Simulation summary

- NiCo2S4 (nickel cobalt sulfide) (Fd-3m), S_Ni (q = 0) center, 28-atom host supercell: r2SCAN-L density of states within about 0.4 eV of the Fermi level 0.594 states/eV per atom
- Sr3CoC3N3(0001) (P63/m), 8.0 Å thick layer: hybrid DFT (HSE06) ionization potential 2.21 eV
- Cu3AsSe4 (P-43m): DFT (PBEsol) formation energy -0.12 eV/atom [lab value: Cu3AsSe4 (I-42m): formation enthalpy -157.2 kJ/mol, or -0.2037 eV/atom (298 K, EMF)]
- HfZrTiPtS8 (P2/m): PBEsol0 median energy of the optical transitions 4.997 eV